* film of Ti on ZnS(110): r²SCAN interface energy -1.39 J/m2
* amorphous SiO₂/largely crystalline HfO₂ with an oxide layer whose cations are 75% Pa and 25% Eu: r²SCAN (remark: a learned potential made the glass) V_t shift -0.340 V, added thickness 3.173 Å, energy per cation with respect to the bulk crystalline oxide 0.062 eV
* film of In on CdS(101̄0): r²SCAN with HSE06 band edges (remark: this method failed a lab check: a barrier's change between two contacts on one III–V crystal; this method failed a lab check: a barrier's change between two nitrides or other such compounds on Si or Ge) Φ_Bn 0.05 eV, Φ_Bp 2.11 eV
* PtSe₂/Sb₂Te₃ vdW heterojunction: r²SCAN+rVV10 areal binding energy 15.54 meV Å⁻², d_interlayer 3.45 Å, interfacial dipole 0.138 eV